crystal	space group	system	theory	remark	formation energy [eV]
Ca₄Pt₃Ag	R3̄m	neutral Ca antisite on the Pt site (8-fold site), pure-element reservoirs, 32-atom supercell	r2SCAN+SOC	doubtful: it includes the strain energy of another functional's geometry	2.15
Y₃NiZn₂Al₃	P6̄2m	neutral Y vacancy, pure-element reservoirs, 27-atom supercell	BEEF-vdW	doubtful: it includes the strain energy of another functional's geometry	3.11
FePd₂Ni	P2/m	neutral Ni antisite on the Pd site (next to 2 Fe, 4 Ni and 6 Pd), pure-element reservoirs, 32-atom supercell	r2SCAN+rVV10	doubtful: it includes the strain energy of another functional's geometry	0.04
Ru₃RhPt₂	P3m1	neutral Rh vacancy, pure-element reservoirs, 54-atom supercell	DFT-r2SCAN	-	1.76
Co₂Ni₂InSb	P6̄m2	neutral Ni vacancy (next to 6 Co, 3 In and 2 Sb), pure-element reservoirs, 36-atom supercell	PET-OMat-S (machine-learned potential)	not the ground state	-0.45
PtNi₄CuAl₆	P4mm	neutral Ni vacancy (site 3 of 4), pure-element reservoirs, 24-atom supercell	DFT-r2SCAN	-	1.05
Sr₈ZnBi₅	I4̄	neutral H at an interstitial site, pure-element reservoirs, 28-atom supercell	DFT-PBEsol	-	-0.59
NiAgCu4Al2	R3m	neutral Al-on-Cu antisite (next to 3 Ag, 6 Al, 2 Cu and 3 Ni), 32-atom cell, from the pure elements	DFT-r2SCAN	-	-0.65